Calculated properties

| Compound | Symmetry | Case | Theory | Remark | Result |
|---|---|---|---|---|---|
| CuIn2AsS2 | No. 119 | (100) facet, 10.2 Å film | DFT (PBEsol) | - | E_vac − EF 4.49 eV |
| In2BiO5 | No. 15 | (110) facet, 10.0 Å film | hybrid DFT (HSE06) | doubtful: the cells may differ in a second way, such as a distortion that only some of them made, so their differences needn't come from the stated change | valence band maximum below the vacuum level 7.38 eV |